## hydroxylated monoclinic ZrO2(-111), with 4.5 bridging OH per nm², surface Zr atom (bonded to 6 O, and to F of the adsorbate; 1.6 Å below the adsorbate-free surface's top heavy atom; one of 2 alike) beside intact adsorbed HfF4, coverage 0.75 per nm²
HSE06 ΔSCF on r2SCAN+rVV10 geometries results
remark: its lab check passed, but had no case like this; a bond of the surface opens; less sure for a transition metal in a compound
Zr 3d5/2 binding energy shift relative to the substrate peak: 0.10 eV

## isolated neutral Ta–Pb diatomic system, lowest state found, referenced to the free atoms
scalar-relativistic ωB97M-V results
remark: not checked against measurements
pair interaction energy at an interatomic distance of 0.45 Å: 7881.0 eV
pair interaction energy at an interatomic distance of 0.5 Å: 5493.8 eV
pair interaction energy at an interatomic distance of 0.6 Å: 2824.2 eV
pair interaction energy at an interatomic distance of 0.7 Å: 1569.6 eV
pair interaction energy at an interatomic distance of 0.8 Å: 912.7 eV
pair interaction energy at an interatomic distance of 0.9 Å: 550.7 eV

## Ir(C2H4)(acac) adsorbed on Ir(100), acac: acetylacetonate
rev-vdW-DF2 results
shortest bond from adsorbate Ir to surface Ir: 2.55 Å
shortest adsorbate-to-substrate C–Ir bond distance: 2.16 Å
shortest adsorbate-to-substrate O–Ir bond distance: 2.00 Å
maximum Ir-C bond length within the adsorbate: 2.15 Å
max. C-C bond length (adsorbate): 1.51 Å
r(Ir–O) within the adsorbate: 2.29 Å

## isolated Rh atom adsorbed at the B-type ledge of Ag(111) (triangular microfacet geometry)
r2SCAN+rVV10 results
remark: this method missed its lab check on metal adatoms; one such structure, met by chance
ΔE_ads relative to the free atom, after incorporation into or rearrangement of the surface: -4.399 eV